DFT results

Compound & Space group & Theory & Volume [Å³ per atom] \\
\hline
Ba₂GaTaO₆ & #225 & SCAN & 13.1 \\
Mo₃Ir & #223 & r2SCAN & 15.4 \\